First-principles data

According to PET-OMAD-S (machine-learned potential), In4Te2SeS in Fmm2, orthorhombic has a formation energy from the elements of -0.33 eV atom⁻¹.
Measurements on Ge2Sb2Te5 (layered tetradymite-like, P-3m1) find a formation enthalpy of -96.16 kJ/mol (298 K, silver-saturated, extrapolated from 455-505 K, EMF of galvanic cells). At the optB88-vdW level, Ge2Sb2Te5 in Cm, monoclinic shows a formation energy from the elements of -0.07 eV atom⁻¹.
According to LDA, ordered InSe0.5S0.5 in P-6m2, hexagonal (remark: doubtful: it includes the strain energy of another functional's geometry) has a formation energy from the elements of -0.52 eV atom⁻¹.
According to r²SCAN, Ba2ZrSnO6 in Fm-3m has a formation energy from the elements of -3.10 eV atom⁻¹.
At the r2SCAN+rVV10 level, ordered Hf0.25Ti0.75Si in Pmc2_1, orthorhombic (remark: doubtful: it includes the strain energy of another functional's geometry) shows a formation energy from the elements of -0.82 eV atom⁻¹.
At the PBE level, Pd2ZnBi in Fm-3m, cubic shows a formation energy from the elements of -0.26 eV atom⁻¹.
According to r²SCAN, TiCr3N2 in Imm2, orthorhombic has a formation energy from the elements of -0.49 eV atom⁻¹.
Measurements on PbTiO3 (distorted CaTiO3 type, P4mm) find a formation enthalpy of -286.5 kcal/mol (298 K). At the PBEsol level, cubic PbTiO3 in Pm-3m shows a formation energy from the elements of -2.38 eV atom⁻¹.
According to PET-MAD-S 1.6 (machine-learned potential), Ti3SiSe8 in C2/m, monoclinic has a formation energy from the elements of -0.90 eV atom⁻¹.
At the PW91 level, Ba2AgInO4 in P4/mmm shows a formation energy from the elements of -1.84 eV atom⁻¹.
According to PBE, La2CaSnO6 in R-3, rhombohedral has a formation energy from the elements of -2.84 eV atom⁻¹.
According to MACE-MPA-0 (machine-learned potential), wolframite InTaO4 has a formation energy from the elements of -2.52 eV atom⁻¹.
At the PET-OMAD-S (machine-learned potential) level, VNbCN in R3m shows a formation energy from the elements of -0.90 eV atom⁻¹.
According to PBE+U, Mn3O4F2 in Pnnm, orthorhombic has a formation energy from the elements of -2.15 eV atom⁻¹.
At the PBEsol level, Co3CdN in Pm-3m (spins ferromagnetic) shows a formation energy from the elements of -0.07 eV atom⁻¹.
At the PBE+D3(BJ) level, ordered Zr0.5Ti0.5Cl4 in P2, monoclinic shows a formation energy from the elements of -1.78 eV atom⁻¹.
At the r²SCAN level, Hf3GeO8 in Cmmm, orthorhombic shows a formation energy from the elements of -3.12 eV atom⁻¹.
At the PBE+D3(BJ) level, Bi4Sb2Te5Se in P3m1 shows a formation energy from the elements of -0.19 eV atom⁻¹.
According to optB88-vdW, In5Al2GaTe8 in C2, monoclinic (remark: doubtful: it includes the strain energy of another functional's geometry) has a formation energy from the elements of -0.44 eV atom⁻¹.
According to MACE-MPA-0 (machine-learned potential), FeNi in Pm-3m, cubic has a formation energy from the elements of 0.06 eV atom⁻¹.
According to LDA, ordered Ta1.5Nb1.5C2 in P3m1, trigonal (remark: doubtful: it includes the strain energy of another functional's geometry) has a formation energy from the elements of -0.61 eV atom⁻¹.
According to revPBE, MgLi2P in Pnma, orthorhombic (remark: doubtful: it includes the strain energy of another functional's geometry) has a formation energy from the elements of -0.47 eV atom⁻¹.
According to r2SCAN+rVV10, Pt2Mo2SeTe7 in Pm, monoclinic has a formation energy from the elements of -0.29 eV atom⁻¹.
At the LDA level, B2NP in P-6m2, hexagonal shows a formation energy from the elements of 0.04 eV atom⁻¹.